DFT results

We ran SG4 on a neutral W-on-Hf antisite (site 2 of 3) in Hf3Ti2W3C4 (space group P3m1) (48-atom cell) (remark: doubtful: the cells may differ in a second way, such as a distortion that only some of them made, so their differences needn't come from the stated change) and found that its near-Fermi-level density of states (DOS, window half-width ≈ 0.4 eV) is 0.700 states/eV per atom.
When a (101) thin film of PtV₈ (roughly 11 Å in thickness, a {310} face of the cubic parent, outermost vanadium substituted with niobium) is calculated with GGA-PBEsol, the workfunction is 3.71 eV.
We ran r²SCAN on the (100) surface of europium hydride bromide (EuHBr) (space group No. 129) (8.1 Å thin film) and found that its electron affinity χ is 1.72 eV.
We ran r2SCAN-L on BaPd2Ga (space group Pmmn) and found that its near-Fermi-level density of states (DOS, window half-width ≈ 0.2 eV) is 0.372 states/eV per atom.
We ran vdW-DF3-opt1 on the (112̄0) surface of Au₆Ba₂MgSi (space group No. 166) (10.1 Å thin film) and found that its computed Eg is 0.00 eV.
We ran HSE on the (10-11) surface of Ti2PdCu2Zn2 (space group R-3m) (3.6 Å film) (remark: doubtful: it includes the strain energy of another functional's geometry) and found that its γ_surf is 1.58 J m⁻².
We ran r²SCAN on Sb(Ag) in 2H delafossite silver aluminate (1 of 8 replaced) and found that its energy of substitution is 0.11 eV.
We ran HSE on the (100) surface of Fe₂NiPt (space group No. 119) (7.3 Å thin film) and found that its total magnetic moment per atom is 1.94 Bohr magnetons per atom.
When N(O) (next to 1 Ru) in Ba₃BiO₉Ru₂ (space group No. 164) (1 of 18 replaced) is calculated with SevenNet-0 (machine-learned potential), the energy of substitution is 3.05 eV.
We ran PET-OMat-S (machine-learned potential) on trivanadium tetrasulfide (V₃S₄) (space group No. 176) and found that its ΔHf is -1.02 eV/atom.
We ran HSE on CN₂NbTi₂ (space group No. 107) and found that its computed Eg is 0.00 eV.
When Ge(Ga) in GaKPo₂ (space group No. 140) (1 of 8 replaced) is calculated with LDA (remark: doubtful), the net spin magnetisation per cell is 0.346 μ_B and the maximum spin magnetic moment on a single atom is 0.047 μ_B.
When P(N) (site 2 of 4) in ordered Sc₀.₆₂₅Al₀.₃₇₅N (space group No. 10) (1 of 16 replaced) is calculated with MACE-MPA-0 (machine-learned potential), the energy of substitution is 4.00 eV.
When ZrTiAs2Te2 (space group Imm2) is calculated with GGA-PBEsol, the unit-cell edge length a is 3.602 Å, the lattice constant b is 5.301 Å, the c is 13.11 Å, the density is 7.220 g/cm3, the nearest-neighbor distance averaged over all atoms is 2.728 Å and the smallest interatomic separation is 2.587 Å.
We ran SevenNet-0 (machine-learned potential) on BiO₆ScSr₂ (space group No. 148) and found that its atomic volume is 14.4 Å³/atom.
When V(Rh)⁰ in Fe₄PtRh (space group No. 216) (24-atom host supercell) is calculated with GGA-PBEsol, the near-Fermi-level density of states (DOS, window half-width ≈ 0.4 eV) is 1.090 states/eV per atom, the spin polarisation in the vicinity of the Fermi level is 18.05 %, the net spin magnetisation per cell is 38.29 μ_B and the maximum spin magnetic moment on a single atom is 2.228 μ_B.